Computed values

* Y2GeP in Cmcm: r2SCAN, at 300 K with vibrations vibrationally corrected r²SCAN volume at 300 K 23.22 A^3/atom
* Pt2Sc2O7 in Fd-3m: r2SCAN, at 300 K with vibrations vibrationally corrected r²SCAN volume at 300 K 11.01 A^3/atom
* CaPdBi in Pnma: r2SCAN, at 300 K with vibrations vibrationally corrected r²SCAN volume at 300 K 24.57 A^3/atom